{"formula": "PbSe2", "sg": "I4/mcm, #140", "case": "ε_biax = +0.75% in the (001) plane", "xc": "PET-MAD-S 1.6 (machine-learned potential)", "lowest zone-centre optic mode frequency (negative when imaginary) [cm^-1]": -35.36}